Calculated properties

## interstitial carbon near the 4H-SiC(0001)/Al2O3 interface, 0.5 Å into the amorphous Al2O3 from interface 2, the C face, (000-1), of 4H-SiC against Al2O3, bonded to 1 C + 3 Si at charge +2, bonded to 2 Al + 1 C + 1 Si at charge -4
HSE06 results
remark: one site in one model; a metastable level; includes a wider rearrangement of the stack; involves a charge that breaks a bond of the interface's own; not converged with the cell's size; this method missed its lab check
-1/-2 trap level above the valence band edge of amorphous Al2O3: 3.33 eV
depth of the (-1/-2) defect level below the conduction band edge of amorphous Al2O3: 2.11 eV

## O_i near the a-Al2O3/a-SiO2 interface, 2.7 Å into the amorphous Al2O3 from interface 1, bonded to 1 Al + 1 Si at charge 0, bonded to 3 Al at charge -2
HISS results
remark: one site in one model; includes a wider rearrangement of the stack; the defect moves or rebonds away from this site; not converged with the cell's size; the same calculation in HSE06 missed its lab check
0/-2 trap level above the valence band edge of amorphous Al2O3: 1.85 eV